Calculated properties

1. rutile molybdenum(IV) oxide (space group P4_2/mnm, no. 136): r2SCAN+U ħω_p (intraband, unscreened) 2.21 eV, lowest principal unscreened plasma frequency 1.69 eV, solar absorptance of an opaque sample 71 %, daylight transmission at 10 nm thickness 78 %, hyperbolic bandwidth 0.00 eV, mean imaginary part of the interband dielectric function from 800 to 2500 nm 8.8
2. Zn5Ni2Ca (space group Immm, no. 71): DFT-r2SCAN ħω_p (intraband, unscreened) 5.58 eV, lowest principal unscreened plasma frequency 5.35 eV, lowest plasmon energy 11.47 eV, −Re(ε)/Im(ε) at a wavelength of 633 nm 0.95, solar absorptance of an opaque sample 27 %, daylight transmission at 10 nm thickness 31 %
3. InPd15Y4 (space group P4/mmm, no. 123): DFT-r2SCAN ħω_p (intraband, unscreened) 3.63 eV, lowest principal unscreened plasma frequency 2.93 eV, lowest plasmon energy 9.44 eV, solar absorptance of an opaque sample 48 %, daylight transmission at 10 nm thickness 19 %, hyperbolic bandwidth 0.00 eV
4. PtMn3Ti4 (space group Pmmm, no. 47): DFT-r2SCAN ħω_p (intraband, unscreened) 3.98 eV, lowest principal unscreened plasma frequency 3.49 eV, lowest plasmon energy 14.90 eV, solar absorptance of an opaque sample 42 %, daylight transmission at 10 nm thickness 19 %, hyperbolic bandwidth 0.00 eV